First-principles data

Crystal; Case; Theory; Remark; 0/-2 trap level above the valence band edge of 4H-SiC [eV]; E_C − ε(0/-2) of 4H-SiC [eV]; ε(0/-2) − E_VBM, a-SiO2 [eV]; (0/-2) charge transition level below the CBM of amorphous SiO2 [eV]
O_i near the SiO2/4H-SiC(11-20) interface; site in a-SiO2 at 0.0 Å from interface no. 1, coordinated by 3 Si in the +2 state and by 2 Si in the -2 state; HSE06; "one site in one model; the defect moves or rebonds away from this site; this method missed its lab check"; 2.73; 0.40; 5.14; 2.33